DFT results

Task: estimate the B3LYP-D4/C-PCM result for the third transition state in the aqueous cleavage of the Ti-O bond of TiF3-OSi(OH)3 (a cluster model of a silicate of Ti) by H3PO4 (3 further explicit waters, etchant at 1 mol/L, a path on which the metal first binds the new group; at this point: Ti-O breaks).
Answer: internuclear distance of the scissile Ti–O bond to the leaving group 3.311 Å and imaginary-mode frequency ν_i (magnitude) 49 cm^-1